Computed values

Formula  Case  Theory  Remark  Infrared intensity (per cell, summed over both in-plane directions) [km/mol]
alpha-cristobalite SiO2 (101) surface carrying 4.9 × 10¹⁴ single silanols/cm²  band of the antisymmetric Si-O stretch of O bonded to two Si (one mode per cell) at the reacting site before the step O-SiMe3* + Si2Cl6 → O-Si(SiCl3)Cl2* + SiMe3Cl (earlier: SiMe3(NMe2) binds at O-H and loses NMe2 as HNMe2; SiCl3 = trichlorosilyl), simulation cell of 1.6 nm²  GGA-PBEsol  not checked against measurements; rough, from few k-points  15